With r2SCAN+rVV10, we obtain for the reaction Si-C + H2O → Si-OH + H-C of one molecule with one Si-C bond in hydrogenated amorphous SiCN with 39 atomic percent hydrogen (simulated as Si36N22C28H54) (in the product state for a single 1.92 Å bond selected for its low transition-state energy, attacked Si coordinated by 2 N and 2 C, leaving C by 1 H and 3 Si at 93°, 102° and 146° to that bond) (remark: the glass is a bond-switching model) a Bader charge on the attacked Si atom of 3.00 e, a Bader charge on the leaving C atom of -1.56 e, a Bader effective charge of the O atom originating from the molecule of -1.44 e and a partial charge (Bader) on the transferred H of 0.12 e.